Computed values

formula & space group & system & method & result \\
\hline
MgTiW$_3$N$_6$ & No. 182 & (0001) surface plane & RPBE & E$_{ads}$(O) from RPBE -1.98 eV \\
BiRhTe & No. 14 & (100) surface plane & RPBE & E$_{ads}$(O) from RPBE 1.90 eV \\
CrB-type scandium monosilicide & - & (010) surface plane & RPBE & E$_{ads}$(O) from RPBE -1.04 eV \\
1T-iridium ditelluride & - & (0001) surface plane & RPBE & E$_{ads}$(O) from RPBE 2.01 eV; RPBE E$_{ad}$(OH) 0.83 eV; RPBE adsorption energy difference ΔE_O − ΔE_OH 1.18 eV \\
L12 ScIr$_3$ & - & (111) surface plane & RPBE & E$_{ads}$(O) from RPBE -0.26 eV \\
Nd$_2$NiIrC$_4$ & No. 25 & (100) surface plane & RPBE & E$_{ads}$(O) from RPBE -2.09 eV \\
RhSn4 & Ccce & (010) surface & RPBE & E$_{ads}$(O) from RPBE 0.91 eV; RPBE E$_{ad}$(CO) -0.01 eV; RPBE adsorption energy difference ΔE_O − ΔE_CO 0.92 eV \\